First-principles data

r2SCAN meta-GGA predicts that Hg substituting for Al (site 1 of 2) in Ba2Al3 (P-1) (1 in 18) has a lattice parameter a of 6.917 angstrom, a b-axis lattice constant of 6.917 angstrom, a length of lattice vector c of 7.778 angstrom, a mean dopant-site bond length (CN = 4) of 2.876 angstrom and a change in average atomic volume of 0.148 %.